bulk solid phase of MgCl₂ in R-3m, etch reaction MgCl2(s) + 2 CH3COOH(g) → Mg(CH3COO)2(g) + 2 HCl(g)
functional: r2SCAN+rVV10
overall reaction energy per atom removed: 2.19 eV

(10-14)-oriented MnCl₂ surface, reaction Mn* + 2 Cl* + 2 CNCH3(g) → Mn vacancy + MnCl2(CNCH3)2(g) at a top Mn atom (originally bonded to 5 Cl), surface area of 1.58 nm² per cell
functional: HSE06-D3(BJ)//r2SCAN+rVV10
remark: not checked against measurements
overall reaction energy per atom removed: 1.28 eV

bulk solid phase of ZrF₄ in C2/c, etch reaction ZrF4(s) + iPrOH(g) → ZrF3(OiPr)(g) + HF(g)
functional: r2SCAN+rVV10
overall reaction energy per atom removed: 2.95 eV

ScF3(100) at its fivefold site, reaction Sc* + 3 F* + 2 SiI4(g) → Sc vacancy + ScFI2(g) + 2 SiFI3(g) at a top Sc atom (originally bonded to 5 F), 1.62 nm² cell
functional: RPBE//r2SCAN+rVV10
remark: r2SCAN+rVV10 missed its lab check on which materials etch; includes a rearrangement of the surface; the vacancy's form may be peculiar to r2SCAN+rVV10
overall reaction energy per atom removed: 4.14 eV

bulk SnF4 in I4/mmm, etch reaction SnF4(s) + 4 H2O(g) → Sn(OH)4(g) + 4 HF(g)
functional: rev-vdW-DF2//r2SCAN+rVV10
remark: only r2SCAN+rVV10 has a lab check's verdict
overall reaction energy per atom removed: 2.50 eV

solid Ni in Fm-3m, etch reaction Ni(s) + 2 Htfac(g) → Ni(tfac)2(g) + H2(g) (tfac = trifluoroacetylacetonate)
functional: rev-vdW-DF2//r2SCAN+rVV10
remark: only r2SCAN+rVV10 has a lab check's verdict; another spin state is close in energy
overall reaction energy per atom removed: 0.50 eV

(111)-oriented β-PbF₂ surface, reaction Pb* + 2 F* + 2 Zn(C2H5)2(g) → Pb vacancy + Pb(C2H5)2(g) + 2 ZnF(C2H5)(g) at a top Pb atom (originally bonded to 7 F), surface area of 1.35 nm² per cell
functional: rev-vdW-DF2//r2SCAN+rVV10
remark: r2SCAN+rVV10 missed its lab check on which materials etch; may include a rearrangement of the surface; the vacancy's form may be peculiar to r2SCAN+rVV10
overall reaction energy per atom removed: 3.92 eV

fluorine-terminated m-HfO₂(-111) with a F surface density of 18.3 nm⁻², reaction Hf* + 4 F* + 3 Hacnac(g) → Hf vacancy + HfF(acnac)3(g) + 3 HF(g) (acnac = 4-iminopent-2-en-2-olate) at a top Hf atom (originally bonded to 6 F; already out on the surface, 6.3 Å from its lattice site), 1.31 nm² cell of a rebuilt version of the surface
functional: HSE06-D3(BJ)//r2SCAN+rVV10
remark: r2SCAN+rVV10 missed its lab check on which materials etch; the surface has many rebuilt forms, and lower ones may exist; the surface is metastable, as it has a lower form
overall reaction energy per atom removed: 2.72 eV

(110)-oriented CuBr surface, reaction Cu* + Br* + 2 pyridine(g) → Cu vacancy + CuBr(py)2(g) (py = pyridine) at a top Cu atom (originally bonded to 3 Br), surface area of 1.78 nm² per cell
functional: r2SCAN+rVV10
remark: not checked against measurements; the whole slab distorted, so it may not be the real surface
overall reaction energy per atom removed: 0.17 eV

six-coordinate site of α-AlF₃(01-12), reaction Al* + 3 F* + 3 Zn(C2H5)2(g) → Al vacancy + Al(C2H5)3(g) + 3 ZnF(C2H5)(g) at a top Al atom (originally bonded to 6 F), surface area of 1.92 nm² per cell
functional: r2SCAN+rVV10
remark: this method missed its lab check on which materials etch
overall reaction energy per atom removed: 8.07 eV

bulk CaF2 in Fm-3m, etch reaction CaF2(s) + CO(g) → CaF2(CO)(g)
functional: r2SCAN+rVV10
overall reaction energy per atom removed: 4.23 eV

bare bixbyite-type Y₂O₃(111), reaction Y* + 3 HCl(g) + 2 N2H4(g) → Y vacancy holding 3 H + YCl3(N2H4)2(g) at a top Y atom (originally bonded to 5 O), surface area of 1.94 nm² per cell
functional: HSE06-D3(BJ)//r2SCAN+rVV10
remark: not checked against measurements
overall reaction energy per atom removed: -3.02 eV

(110)-oriented NiF₂ surface, reaction Ni* + 2 F* + SiH4(g) → Ni vacancy + NiHF(g) + SiH3F(g) at a top Ni atom (originally bonded to 5 F), surface area of 1.20 nm² per cell
functional: HSE06-D3(BJ)//r2SCAN+rVV10
remark: r2SCAN+rVV10 missed its lab check on which materials etch; a structure isn't fully relaxed
overall reaction energy per atom removed: 4.97 eV

NiCl2(10-14) with one added NiCl2 unit, reaction Ni* + 2 Cl* + THF(g) → NiCl2(THF)(g) at the added Ni atom (originally bonded to 4 Cl), 1.44 nm² cell
functional: rev-vdW-DF2//r2SCAN+rVV10
remark: not checked against measurements
overall reaction energy per atom removed: 0.33 eV

bulk solid phase of CuCl in F-43m, etch reaction CuCl(s) + NH3(g) → CuCl(NH3)(g)
functional: ωB97M-V//r2SCAN+rVV10
remark: only r2SCAN+rVV10 has a lab check's verdict
overall reaction energy per atom removed: 0.52 eV

bulk solid phase of LaCl₃ in P63/m, etch reaction LaCl3(s) + 3 H(Me2amd)(g) → La(Me2amd)3(g) + 3 HCl(g) (Me2amd = N,N'-dimethylacetamidinate)
functional: r2SCAN+rVV10
overall reaction energy per atom removed: 5.14 eV